Computed values

CoICl (Cc), element: Co
functional: r²SCAN+U (U by linear response)
band gap by r2SCAN+U, with its own U and no V: 3.35 eV

sodium manganese dioxide (C2/c), element: Mn
functional: r²SCAN+U (U by linear response)
band gap by r2SCAN+U, with its own U and no V: 1.74 eV

Fe3Cr8S16 (P-4m2), element: Fe
functional: r²SCAN+U (U by linear response)
band gap by r2SCAN+U, with its own U and no V: 0.66 eV

molybdenum trifluoride (R-3c), element: Mo
functional: r²SCAN+U (U by linear response)
band gap by r2SCAN+U, with its own U and no V: 5.39 eV